Calculated properties

crystal & symmetry & system & measured & theory & result \\
\hline
Cd$_{3}$SeTe$_{2}$ & #156 & - & - & Stillinger-Weber (force field) & volume per atom 31.8 A^3/atom \\
tantalum tungsten molybdenum selenide (TaWMo$_{2}$Se$_{8}$) & #25 & +2.25% biaxial strain in the (010) plane, other dimensions held & - & r²SCAN+D3(BJ) & average nearest-neighbour interatomic distance 2.554 Å; shortest center-to-vertex distance in the W coordination polyhedron 2.548 Å; largest W–ligand distance in the first coordination shell 2.557 Å \\
spinel MgIn$_{2}$O$_{4}$ & #227 & - & - & PBEsol & static dielectric constant κ 9.4 \\
CuAu-I-type Ga$_{2}$AsSb & - & - & - & SevenNet-l3i5 (machine-learned potential) & volume per atom 26.6 A^3/atom \\
Pt4Ni4Ge3Ti5 & Pm & - & - & MACE-MPA-0 (machine-learned potential) & ΔH$_{f}$ -0.59 eV per atom \\
K$_{2}$SeBr$_{6}$ & #225 & +1% uniaxial strain along [111] & unstrained K2SeBr6 (K2PtCl6 type (J1_1), Fm-3m): a = 10.38 Å & r²SCAN & a 10.51 Å; D$_{calc}$ 3.643 g/cc; average nearest-neighbour interatomic distance 2.829 Å; shortest center-to-vertex distance in the Br coordination polyhedron 2.579 Å; largest Br–ligand distance in the first coordination shell 2.579 Å; avg. transverse strain ε$_{T}$ -0.247 % \\
tin platinum sulfide (SnPtS$_{4}$) & #10 & +2% biaxial strain in the (001) plane & - & GLLB-SC & harmonic mean of the directional hole effective masses 0.609 m_0 \\
hafnium tungsten silicide (HfWSi$_{4}$) & #13 & - & - & MACE-MPA-0 (machine-learned potential) & volume per atom 14.7 A^3/atom \\